Computed values

zinc-blende AlP (space group F-43m), interstitial Ru
functional: HSE
remark: a lower state may be missing; a further charge may be stable; this method missed its lab check
upper limit of the stable charge-state range: 2 e

gaseous SbCl, name: antimony monochloride
functional: PBE0-D3(BJ)//ωB97X-D3(BJ)
remark: not checked against measurements
ionisation energy (vertical): 8.48 eV
adiabatic ionization energy: 8.42 eV
vertical EA: 1.37 eV
electron affinity E(optimized neutral) − E(optimized anion): 1.49 eV
vertical electron detachment energy of the anion: 1.57 eV

reaction MoCl4* + Si* → MoCl3* + SiCl* on Si-terminated hexagonal MoSi2(10-11)
functional: r²SCAN+rVV10//rev-vdW-DF2
remark: this method puts whole depositions too far uphill; the surface itself rearranges
surface reaction energy ΔE, each adsorbate in its own cell: -0.74 eV

Ga/F co-substituted polar orthorhombic Hf0.5Zr0.5O2, Ga at 6.25% of the cation sublattice and F at 3.12% of the anion sublattice, zero stress, single Hf15Zr15Ga2O62F2 SQS, homogeneous polarization switching via Pbcm, O ions crossing the cation planes
functional: GGA-PBEsol
remark: not checked against measurements
ferroelectric switching energy barrier: 136.8 meV per formula unit
ΔE(reversed − initial), same dopant site occupancy: -0.4 meV per formula unit
half the switched polarization along c: 70.1 μC cm⁻²